DFT (PBEsol) predicts that the La-Mn-In compound LaMnIn₅ (P4/mmm) has a unit cell dimension a of 4.666 Å, a unit-cell edge length c of 7.602 Å, a mass per unit volume of 7.705 g/cm^3, a mean distance to the closest neighbouring atom of 2.912 Å, a shortest center-to-vertex distance in the Mn coordination polyhedron of 2.759 Å and a longest Mn–neighbour distance in the first coordination sphere of 2.759 Å.
HSE06 hybrid DFT gives KRb5Ag2Br4 (C2/m) (-0.75% uniaxial strain along [100]) a unit cell dimension a of 8.576 Å, a b-axis lattice constant of 15.13 Å, a unit-cell edge length c of 8.661 Å, a mass per unit volume of 3.147 g/cm^3, a mean distance to the closest neighbouring atom of 3.464 Å and a shortest center-to-vertex distance in the Rb coordination polyhedron of 3.449 Å.